Calculated properties

When Li2Tm3PS4 in R3m is calculated with DFT (r2SCAN) (remark: 4f moments left out), the magnetic moment is 0.00 μ_B/atom.
We ran DFT (r2SCAN) on Sn2SCl2 in Pnma and found that its magnetic moment is 0.00 μ_B/atom.
We ran r2SCAN+rVV10 on BaLa2GeF4 in R-3m and found that its magnetic moment is 0.00 μ_B/atom.
We ran DFT (r2SCAN) on Li2NiSn in F-43m and found that its magnetic moment is 0.00 μ_B/atom.
When Na2S in Pnma is calculated with DFT (r2SCAN), the magnetic moment is 0.00 μ_B/atom.
When CsGaOBr2 in Pnma is calculated with DFT (r2SCAN), the magnetic moment is 0.00 μ_B/atom.
When ZrSiTe in P4/nmm is calculated with rev-vdW-DF2, the magnetic moment is 0.00 μ_B/atom.
When LiGaS2 in P-4m2 is calculated with DFT (r2SCAN), the magnetic moment is 0.00 μ_B/atom.
When RbGeH3 in R3m is calculated with r2SCAN+rVV10, the magnetic moment is 0.00 μ_B/atom.
When BaHg2Tl6 in P-31m is calculated with DFT (r2SCAN), the magnetic moment is 0.00 μ_B/atom.
When Si2CN2H2 in Cmc21 is calculated with r2SCAN+D4, the magnetic moment is 0.00 μ_B/atom.
We ran DFT (r2SCAN) on CeRuRh in Imma and found that its magnetic moment is 0.00 μ_B/atom.
When BaCa2Sb2 in P-3m1 is calculated with DFT (r2SCAN), the magnetic moment is 0.00 μ_B/atom.
We ran HSE06+D3 on Hg3HfCl6 in R-3 and found that its magnetic moment is 0.00 μ_B/atom.
When ScNiSn in Pnma is calculated with DFT (r2SCAN), the magnetic moment is 0.00 μ_B/atom.
When Zr7NbGa4 in P-3m1 is calculated with DFT-PBEsol, the magnetic moment is 0.00 μ_B/atom.
We ran r2SCAN+rVV10 on Tl2Mg3Cl6 in P-3m1 and found that its magnetic moment is 0.00 μ_B/atom.
We ran r2SCAN+rVV10 on Tl4SrV2O8 in P21 and found that its magnetic moment is 0.00 μ_B/atom.
We ran optB86b-vdW on NaNbMoO6 in Cm and found that its magnetic moment is 0.00 μ_B/atom.
When Ba5In5Bi in P-6m2 is calculated with DFT (r2SCAN), the magnetic moment is 0.00 μ_B/atom.
We ran r2SCAN+rVV10 on NaZnP in F-43m and found that its magnetic moment is 0.00 μ_B/atom.
When V8Al3B6 in Cmmm is calculated with DFT (r2SCAN), the magnetic moment is 0.00 μ_B/atom.
We ran r2SCAN+U on MgAlCrO4 in Imma and found that its magnetic moment is 0.00 μ_B/atom.
We ran r2SCAN+rVV10 on ScOCl in R-3m and found that its magnetic moment is 0.00 μ_B/atom.
We ran DFT (r2SCAN) on CsLiPbGeO4 in Cmc21 and found that its magnetic moment is 0.00 μ_B/atom.
We ran r2SCAN+rVV10 on KBr3 in C2/c and found that its magnetic moment is 0.00 μ_B/atom.
When Mn3SeS2 in P63/mmc is calculated with r2SCAN+rVV10, the magnetic moment is 0.00 μ_B/atom.
When Ga3I2Br in Cm is calculated with r2SCAN+rVV10, the magnetic moment is 0.00 μ_B/atom.
When Y2AlSi2 in Immm is calculated with DFT (r2SCAN), the magnetic moment is 0.00 μ_B/atom.
We ran r2SCAN+D4 on HoOBr in P4/nmm (remark: 4f moments left out) and found that its magnetic moment is 0.00 μ_B/atom.
We ran r2SCAN+rVV10 on SbTeI in Pnma and found that its magnetic moment is 0.00 μ_B/atom.
We ran DFT (r2SCAN) on Ba2YVO6 in Amm2 and found that its magnetic moment is 0.00 μ_B/atom.